Calculated properties

compound, symmetry, system, functional, remark, result, experimental value
SnCo₂Mn, Fm3̄m, (001) plane strained biaxially by +3%, PBEsol+SOC, -, DOS near EF (about ±0.2 eV) 0.376 states/eV per atom; maximum atom-resolved spin moment 3.209 μ_B; maximum on-site orbital magnetic moment (absolute value) 0.038 μ_B, "unstrained SnCo2Mn (L2_1, Fm-3m): ordered moment = 3.6 μB (for Mn)"
Al₂Ru₃Mo, P4/mmm, constrained to the MoRu₃Si₂ lattice, rSCAN, -, DOS near EF (about ±0.2 eV) 0.623 states/eV per atom, -
PtTaSe₃Te, Cm, (100) plane strained biaxially by -1.2%, r2SCAN+D3(BJ), "doubtful: the average over energy may be far from the value at the Fermi level itself, and can even change the other way", DOS near EF (about ±0.2 eV) 0.553 states/eV per atom, -
Au₃Zr, I4/mmm, -, PBEsol, -, DOS near EF (about ±0.2 eV) 0.555 states/eV per atom; mean carrier speed at the Fermi energy 5.265 10⁵ m/s; arithmetic mean of the Voigt and Reuss shear moduli 42.66 GPa; Young's modulus (Voigt–Reuss–Hill average) 118.1 GPa; C11 217.2 GPa; C12 126.0 GPa, -
TaO, R3̄m, at p = 8 GPa, PBEsol, -, DOS near EF (about ±0.2 eV) 0.412 states/eV per atom; mean carrier speed at the Fermi energy 8.055 10⁵ m/s, -
RuCuGa2, P4/mmm, -, LDA, -, DOS near EF (about ±0.2 eV) 0.492 states/eV per atom; mean carrier speed at the Fermi energy 5.349 10⁵ m/s, -
AlFe₆Ge, P4/mmm, -, LDA (VWN), -, DOS near EF (about ±0.2 eV) 0.617 states/eV per atom; DOS spin polarization near EF -61.67 %; maximum atom-resolved spin moment 2.271 μ_B, -
LaZn, Pm-3m, on the lattice of LuZn, HSE06, -, DOS near EF (about ±0.2 eV) 0.671 states/eV per atom; mean carrier speed at the Fermi energy 6.261 10⁵ m/s, -
MoSi2-type AlAu₂, -, (001) plane strained biaxially by +0.5%, SOGGA, -, DOS near EF (about ±0.2 eV) 0.242 states/eV per atom; mean carrier speed at the Fermi energy 11.37 10⁵ m/s; E_strain 0.417 meV/atom; half-trace of the in-plane stress tensor (compression negative) 0.810 GPa, -
SnCd, Pm3̄m, -, HSE06, -, DOS near EF (about ±0.2 eV) 0.411 states/eV per atom; mean carrier speed at the Fermi energy 14.46 10⁵ m/s, -
LaTiRh2Zn, I-4m2, -, PBEsol, -, DOS near EF (about ±0.2 eV) 0.665 states/eV per atom; arithmetic mean of the Voigt and Reuss shear moduli 21.35 GPa; Young's modulus (Voigt–Reuss–Hill average) 60.54 GPa; C11 148.1 GPa; C12 98.27 GPa; C13 112.4 GPa, -
YScCuAg, P4mm, on the lattice of YScAuAg, HISS+SOC, -, DOS near EF (about ±0.2 eV) 0.566 states/eV per atom; mean carrier speed at the Fermi energy 5.130 10⁵ m/s, -
CuSc₆P₂, P6̄2m, -, PBEsol+SOC, -, DOS near EF (about ±0.2 eV) 1.722 states/eV per atom; maximum atom-resolved spin moment 0.000 μ_B, -
Ga₃Fe₄, I4/mmm, constrained to the Fe₄Al₃ lattice, MS-PBEl, -, DOS near EF (about ±0.2 eV) 0.433 states/eV per atom; DOS spin polarization near EF -12.01 %; maximum atom-resolved spin moment 2.532 μ_B, -
TaPt2, Immm, -, r2SCAN-L, -, DOS near EF (about ±0.2 eV) 0.556 states/eV per atom; mean carrier speed at the Fermi energy 5.742 10⁵ m/s, -
Pd4Se, P-421c, -1% biaxial strain in the (001) plane, r2SCAN, -, DOS near EF (about ±0.2 eV) 0.456 states/eV per atom; E_strain 1.361 meV/atom; half-trace of the in-plane stress tensor (compression negative) -1.332 GPa, -